Computed values

hexagonal SiC (P63mc, No. 186), N in an interstitial site at the Si core of the sessile vacancy-type Frank partial, 4H polytype, Burgers vector 1/4[0001], line along ⟨11-20⟩, fault plane (0001), lowest core structure found, one defect per 12.3 Å of line by r2SCAN → shortest interatomic distance from N in the bulk crystal (charge state 0) 1.38 Å, Löwdin atomic charge on N in the bulk (q = 0) -0.73 e, Hirshfeld moment on the N atom in the bulk crystal (q = 0) 0.10 Bohr magnetons, defect-induced volume change upon relaxation in the bulk, charge 0 11.4 Å3